Simulation summary

With B2GP-PLYP-D3(BJ)//ωB97X-D3(BJ), we obtain for the gas-phase dissociative electron attachment e⁻ + SiMe3(iBu) → SiMe3 + iBu⁻ (remark: not checked against measurements) a thermochemical threshold energy at 0 K of 3.73 eV.

With r2SCAN-D4//ωB97X-D3(BJ), we obtain for the gas-phase dissociative ionization e⁻ + NiF → Ni⁺ + F + 2 e⁻ (remark: not checked against measurements; an electronic state is unsure) a thermochemical threshold energy at 0 K of 12.66 eV.

Calculations on the gas-phase dissociative electron attachment e⁻ + MgCl(NMe2) → MgCl⁻ + NMe2 with CCSD(T)//ωB97X-D3(BJ) (remark: not checked against measurements) yield a thermochemical threshold energy at 0 K of 1.35 eV.

Calculations on the electron-induced dipolar dissociation of gaseous AsF2Cl into Cl⁻ and AsF2⁺ with CCSD(T)//ωB97X-D3(BJ) (remark: not checked against measurements) yield a thermochemical threshold energy at 0 K of 8.96 eV.

With PBE0-D3(BJ)//ωB97X-D3(BJ), we obtain for the gas-phase dissociative electron attachment e⁻ + Ge(hmds) → Ge⁻ + hmds (hmds: bis(trimethylsilyl)amido) (remark: not checked against measurements) a thermochemical threshold energy at 0 K of 2.42 eV.

Calculations on e + ReBr4 → Br + ReBr3+ + 2e (dissociative ionization, gas phase) with CCSD(T)//ωB97X-D3(BJ) (remark: not checked against measurements) yield a thermochemical threshold energy at 0 K of 10.62 eV.

Calculations on the gas-phase dissociative ionization e⁻ + CoMe(CO)4 → CoMe(CO)3⁺ + CO + 2 e⁻ with ωB97M-V//ωB97X-D3(BJ) (remark: not checked against measurements; far from the other functionals; the double hybrid and the other functionals disagree) yield a thermochemical threshold energy at 0 K of 8.11 eV.

Calculations on the gas-phase EI fragmentation pathway CH3CF3 + e⁻ → CH3CF2 + F⁺ + 2e⁻ (parent molecule: 1,1,1-trifluoroethane) with B2GP-PLYP-D3(BJ)//ωB97X-D3(BJ) (remark: this method's mean absolute error is over its lab check's limit) yield a thermochemical threshold energy at 0 K of 22.69 eV.

Calculations on the gas-phase dissociative electron attachment e⁻ + InH2(NHMe) → InH2⁻ + NHMe with r2SCAN-D4//ωB97X-D3(BJ) (remark: not checked against measurements) yield a thermochemical threshold energy at 0 K of 1.42 eV.

Calculations on e + SiHFClI → H + SiFClI+ + 2e (dissociative ionization, gas phase) with PBE0-D3(BJ)//ωB97X-D3(BJ) (remark: not checked against measurements) yield a thermochemical threshold energy at 0 K of 11.56 eV.

Calculations on the gas-phase EI fragmentation pathway CF3SH + e⁻ → CF3S + H⁺ + 2e⁻ (parent molecule: trifluoromethanethiol) with r2SCAN-D4//ωB97X-D3(BJ) (remark: not checked against measurements) yield a thermochemical threshold energy at 0 K of 17.35 eV.

Calculations on the reaction Ta(OH)(g) + e⁻ → Ta(g) + OH⁺(g) + 2e⁻ with CCSD(T)//ωB97X-D3(BJ) (remark: not checked against measurements; includes a large, rough spin-orbit shift; spin-contaminated; an atom's spin-orbit lowering may be too small) yield a thermochemical threshold energy at 0 K of 17.72 eV.